Simulation summary

| crystal | space group | case | functional | remark | result |
|---|---|---|---|---|---|
| Ti-Co-Cu compound Ti2CoCu | P4/mmm | on the lattice of Ti2CoAu | r²SCAN | doubtful | density of states within about 0.2 eV of the Fermi level 0.799 states/eV per atom; mean Fermi velocity 2.851 10⁵ m/s; spin polarisation near the Fermi level 11.66 %; largest spin moment on one atom 1.568 μB |
| SrRu2SiP | I4mm | - | GGA-PBEsol | - | density of states within about 0.2 eV of the Fermi level 0.448 states/eV per atom |
| YAgCuCd | F-43m | - | optPBE-vdW | - | density of states within about 0.2 eV of the Fermi level 0.758 states/eV per atom; mean Fermi velocity 4.672 10⁵ m/s |
| potassium barium platinum oxide (K2BaPtO4) | I-4m2 | +2% biaxial strain in the (001) plane | GGA-PBEsol | - | density of states within about 0.2 eV of the Fermi level 1.397 states/eV per atom; energy relative to the unstrained cell 7.256 meV/atom; mean in-plane stress, positive in tension 3.335 GPa |